DFT results

At the DFT-r2SCAN level, Ba2BiSbO6 in #12 shows a net spin moment of 0.00 μB/atom.